Formula; Case; Method; Shortest bond from adsorbate N to surface Cu [angstrom]; Largest C-N bond length change upon adsorption [angstrom]; Largest C-H bond length change upon adsorption [angstrom]; Largest N-H bond length change upon adsorption [angstrom]
MeNH2 adsorbed on bare Cu(111); molecularly adsorbed at 1.14 per nm²; r2SCAN+rVV10; 2.08; 0.014; -0.007; 0.005